First-principles data

formula & space group & case & theory & remark & surface energy γ [J/m^2] \\
\hline
Ga$_{7}$Al$_{24}$WN$_{32}$(111) surface & P1 & - & DFT-r2SCAN & may be polar & 2.01 \\
Zr$_{2}$Ni$_{7}$(100) surface & C2/m & non-spin-polarized & DFT-r2SCAN & - & 2.41 \\
Cu$_{2}$MgSiSe$_{3}$S(010) surface & Pmn2$_{1}$ & - & DFT-r2SCAN & - & 0.21 \\
TaZn$_{3}$(111) surface & Pm$\bar{3}$m & - & DFT-PBEsol & - & 2.24 \\
Nb3WMo6 & P21/m & (11-1) surface & DFT-r2SCAN & - & 3.30 \\
Ce$_{2}$FeRu$_{3}$(10$\bar{1}$1) surface & R$\bar{3}$m & - & r2SCAN+rVV10 & - & 1.91 \\
CaMg$_{11}$Al(110) surface & C2/m & - & DFT-r2SCAN & - & 0.72 \\
Ca$_{16}$TiSi$_{7}$O$_{32}$(010) surface & P1 & - & DFT-r2SCAN & - & 0.98 \\
Sc$_{3}$Ni$_{2}$Al$_{4}$(001) surface & Cmcm & - & DFT-r2SCAN & - & 1.78 \\
Hf$_{4}$BN$_{2}$(023) surface & Cmcm & - & DFT-r2SCAN & - & 2.14 \\
NbAl31Bi16Sb16 & C2 & (30-1) surface & r2SCAN+rVV10 & - & 0.68 \\
Eu$_{3}$InN(100) surface & Pm$\bar{3}$m & - & DFT-r2SCAN & - & 0.68 \\
YZrCo$_{7}$(11$\bar{2}$9) surface & R$\bar{3}$m & - & DFT-r2SCAN & - & 2.11 \\
Tl$_{2}$Ru$_{2}$O$_{7}$(331) surface & Fd$\bar{3}$m & - & DFT-r2SCAN & - & 1.04 \\
ZrMoSi(210) surface & Pnma & - & DFT (LDA) & - & 2.46 \\
Ti$_{6}$AlSb(211) surface & Pm$\bar{3}$ & - & DFT-r2SCAN & - & 1.74 \\